Simulation summary

Compound  Case  Functional  Remark  ¹⁷O NMR quadrupolar coupling parameter C_Q [MHz]  ηQ
amorphous 2:2:1 indium-gallium-zinc oxide  O atom (of a hydroxyl; neighbours Ga at 1.93 Å (which has 5 O), In at 2.19 Å (6 O); H at 1.001 Å; 1.0 Å from the defect) at interstitial H (charge -1; as a hydroxyl; nearest metals Ga at 2.3 Å, In at 2.5 Å, In at 2.7 Å, In at 2.9 Å and Zn at 3.2 Å)  LAK on r2SCAN geometries  such values missed their lab check; a learned potential made the glass; metals trap two of the electrons, and in HSE06 such forms are almost never as stable as charge +1  5.07  0.57